First-principles data

Formula & Symmetry & System & Functional & Result \\
\hline
KO3Br & R3m, no. 160 & - & HSE06@PBE & calculated energy gap 4.9 eV \\
sphalerite-type CdTe & - & +1% biaxial strain in the (001) plane & DFT-PBE & total energy per atom referenced to zero strain 0.858 meV atom⁻¹; avg. in-plane stress (+ = tension) 0.372 GPa \\